indium gallium zinc oxide (ZnInGaO4) [R3m, no. 160], Au on the Ga site (Au(Ga)), ordered model, neutral, 1e20 defects/cm³
functional: HSE06 (partly with r²SCAN force constants) + T-matrix and Boltzmann transport
remark: the same calculation in r2SCAN missed its lab check; the real, disordered material conducts heat much less well
⟨τph-def⁻¹⟩ at 2 THz (IFC perturbation only): 8.0 ns⁻¹